We ran HSE on ordered Mo0.5W0.5O3 (P4mm) and found that its calculated band gap is 1.20 eV.
Experiment gives Si0.5Ge0.5 (alloy, amorphous) an optical gap of 1.43 eV (film, hydrogenated a-Si,Ge:H, about 50 at.% Ge, magnetron sputtered, Tauc plot). When SiGe (Pm) is calculated with GGA-PBE, the calculated band gap is 0.53 eV.
We ran LDA on Pb2SrTi3O9 (Cmmm) (at 4 GPa) and found that its calculated band gap is 1.64 eV.
When MgCd3S2Se2 (Cm) is calculated with r²SCAN, the calculated band gap is 1.55 eV.
When HfPtS4 (P2/m) is calculated with GW (G0W0 from PBE), the calculated band gap is 1.36 eV.
We ran GW (G0W0 from PBE) on half-Heusler TiNiGe (F-43m) and found that its calculated band gap is 0.96 eV.
We ran LDA on TaC (tantalum monocarbide) (Fm-3m) (on the lattice of VC) and found that its calculated band gap is 0.00 eV.
In the lab, PbCO3 (Pnma) shows a band gap of 4.4 eV. When PbCO3 (lead carbonate) (R3m) is calculated with GW (G0W0 from PBE), the calculated band gap is 4.32 eV.
We ran WC on Tl3ClBr2 (P-6m2) and found that its calculated band gap is 2.01 eV.
When Te (P3221) is measured, the band gap is 0.33 eV (0 K). When trigonal tellurium (P3_221) is calculated with GGA-PBE (remark: doubtful: the result may owe much to the strain of another method's geometry), the calculated band gap is 0.00 eV.
When SnCdSi2O6 (C2/c) is calculated with HSE06@PBE, the calculated band gap is 4.13 eV.
When HfZr2GeS8 (Pmm2) is calculated with HSEsol, the calculated band gap is 0.82 eV.